crystal; symmetry; system; functional; remark; electron effective mass [m0]
orthorhombic ordered W0.5Mo0.5S0.5Te1.5; Pmc2_1; -; LDA; -; 0.56
rhombohedral Hf3S5Se; R3; free-standing 2D crystal, 2 ML; LDA; -; 0.41
orthorhombic In3Ga3P2As4; C222; -; r2SCAN; -; 0.03
hexagonal tungsten disulfide; P6_3/mmc; free-standing 2D crystal, 2 ML; rev-vdW-DF2; -; 0.60
rhombohedral ZnSnBr6; R3; -; LDA; -; 0.48
rhombohedral ordered YInAl0.5Ga1.5O6; R3; -; r2SCAN; -; 0.32
cubic Cu4OS; P-43m; -; LAK; -; 0.22
monoclinic magnesium metagermanate; C2/m; -; TPSS; -; 0.34
monoclinic ordered GeS0.125Se0.625Te0.25; Pm; -; rev-vdW-DF2; -; 0.22
Janus SnSSe; P3m1; -; PBE+D3(BJ); -; 0.32
Bi2Sb6SeS5Te6; Pm; -; r2SCAN+D4; -; 0.18
InGa3Se4; Cm; sheet, 1 layer; PBE+D3(BJ); -; 0.16
hexagonal TiSiC2; P6_3mc; -; PBEsol; -; 0.36
cubic ordered AlSb0.75As0.25; P-43m; -; revPBE; -; 0.17
YInScAlN4; P2/m; -; PBE; doubtful; 0.50
GdGa3O6; R3; -; LDA; -; 0.30
α-zirconium nitride bromide; -; -; r2SCAN+D3(BJ); doubtful; 0.50
rhombohedral BiSbSeTe2; R3m; free-standing 2D crystal, 2 ML; RPBE+D3; -; 0.11
trigonal BiSbI6; P312; -; r2SCAN+D3(BJ); -; 0.40
monoclinic TaReS4; Pm; -; optB86b-vdW; -; 0.67
molybdomenite (lead selenite); -; -; rVV10; -; 0.48
tetragonal ordered Cs0.5Li0.5Br0.5Cl0.5; P4/nmm; -; PBEsol; -; 0.38
WMoTe4; Pmma; sheet, 1 layer; optB88-vdW; -; 0.47
monoclinic ordered RbBSe0.5S2.5; P2_1; -; PBEsol; -; 1.35